DFT results

## cerium copper tin sulfide Ce3CuSnS7 (#173)
r2SCAN results
Ce-projected spin moment magnitude from a calculation with spin-orbit coupling: 0.98 μB
total spin moment (SOC included): 2.97 μB per formula unit

## cesium cerium dysprosium selenide Cs3CeDy3Se8 (#166)
HSE06 results
remark: 4f levels left out
computed Eg (direct): 1.99 eV

## CaTiIr2Ge (I-4m2)
r2SCAN results
ΔEf: -0.75 eV per atom

## K4TlBr5 (Immm)
r2SCAN+rVV10 results
computed Eg^dir (with SOC): 3.53 eV

## barium copper rhenium oxide Ba4CuRe2O12 (#12)
r2SCAN shifted to the HSE06 gap results
photon energy hν at the 1 per micron onset of direct absorption: 3.66 eV
computed offset of the absorption onset above the band gap: 0.46 eV
photon energy hν at the 10 per micron onset of direct absorption: 4.17 eV
direct optical absorption coefficient α at λ = 589 nm: 0.00 per μm
limiting efficiency of a 0.5-micrometre-thick solar cell based on the direct absorption spectrum: 0.9 %

## intermetallic La3Rh3Ga8 (#71)
r2SCAN results
ωp: 2.75 eV
r.m.s. Fermi speed: 3.00 ×10⁵ m/s
ρλ: 21.9 ×10⁻¹⁶ Ω m²
minimum unscreened plasma frequency: 2.11 eV
maximum plasma frequency: 3.16 eV
ρλ product along the best axis: 17.9 ×10⁻¹⁶ Ω m²

## platinum silver boride Pt3AgB (#12)
r2SCAN results
atomic volume: 14.5 A^3/atom

## La2Pd3Al (P63/mmc)
r2SCAN results
mean Bader charge on lanthanum atoms: 1.28 e
mean Bader charge on palladium atoms: -1.16 e
mean Bader charge on aluminum atoms: 0.90 e

## C10H6N6O3 (#2)
r2SCAN+rVV10 results
⟨V_Bader⟩(C): 10.1 Å3
⟨V_Bader⟩(H): 5.5 Å3
⟨V_Bader⟩(O): 16.6 Å3
⟨V_Bader⟩(N): 12.3 Å3

## ordered Hg0.25Zn0.75S (#31)
r2SCAN results
mh* along a: 0.64 m0
effective hole mass parallel to b: 1.1 m0
hole effective mass along the c axis: 1.6 m0

## niobium iron silicide Nb2FeSi2 (#71)
r2SCAN + SOC results
magnetocrystalline anisotropy K: 0.29 MJ/m³
magnetocrystalline anisotropy energy: 0.13 meV per magnetic atom
magnetic anisotropy field HK: 2.4 T
dimensionless magnetic hardness (κ): 2.01
upper bound on (BH)_max: 18 kJ/m³
spin-only saturation magnetization μ₀M_s: 0.30 T

## ordered In2.5Al0.5Cl4 (#216)
HSE06 results
computed Eg (direct): 4.00 eV
computed SOC-corrected band gap: 3.76 eV

## K2InCl3 (Pmmn)
r2SCAN+rVV10 results
mean Bader charge on potassium atoms: 0.85 e
mean Bader charge on indium atoms: 0.74 e
mean Bader charge on chlorine atoms: -0.81 e

## lanthanum magnesium sulfide La2MgS4 (#122)
r2SCAN results
mh (∥ ab): 0.81 m0
hole effective mass along the c axis: 2.6 m0

## ordered NbIrGe0.5Si0.5 (#6)
r2SCAN results
⟨V_Bader⟩(Nb): 13.8 Å3
⟨V_Bader⟩(Ir): 22.8 Å3
⟨V_Bader⟩(Ge): 17.0 Å3
⟨V_Bader⟩(Si): 15.2 Å3

## TlCdCoCl5 (C2/c)
HSE06 results
computed Eg (direct): 4.13 eV
computed SOC-corrected band gap: 4.03 eV

## intermetallic Ba3LaAu2Ga6 (#191)
r2SCAN results
density of states at the Fermi energy: 0.71 per eV per atom

## intermetallic AgZnIn3 (#11)
r2SCAN results
atomic volume: 22.7 A^3/atom

## magnesium mercury bromide MgHg2Br6 (#12)
r2SCAN+rVV10 results
electron occupation of the 5d subshell per mercury atom: 9.9
mean energy of the filled mercury 5d states measured from the valence band edge: -5.81 eV
electron occupation of the 4p subshell per bromine atom: 5.6
mean energy of the filled bromine 4p states measured from the valence band edge: -1.70 eV

## intermetallic CaPt3 (#166)
r2SCAN results
remark: metallic, and in good metals electrons carry most of the heat
ratio of bulk modulus to shear modulus: 2.52
longitudinal elastic wave velocity (vl): 4.23 km/s
transverse elastic wave velocity vt: 2.15 km/s
average sound speed v_avg: 2.41 km/s
T_Debye: 272 K
minimum lattice thermal conductivity κ_min: 0.68 W/m·K

## calcium gold fluoride CaAuF6 (#2)
r2SCAN shifted to the HSE06 gap results
real part of the refractive index at 589 nm with the electric field 27° off the a axis: 1.72
n (λ = 589 nm, E at 35° to b): 1.74
n (λ = 589 nm, E at 55° to b): 3.02

## UPu5P6 (C2/m)
r2SCAN results
electron occupation of the 6d subshell per uranium atom: 2.5
electron occupation of the 5f subshell per uranium atom: 2.9
EF-referenced center of mass of the occupied U 5f partial DOS: -0.59 eV
electron occupation of the 6d subshell per plutonium atom: 2.3
electron occupation of the 5f subshell per plutonium atom: 5.2
EF-referenced center of mass of the occupied Pu 5f partial DOS: -1.11 eV

## C15H9Br3N2O4S (#2)
r2SCAN+rVV10 results
shortest C–Br bond length: 1.89 Å

## intermetallic Y2RhIr (#123)
r2SCAN results
magnetic moment per atom: 0.04 μB per atom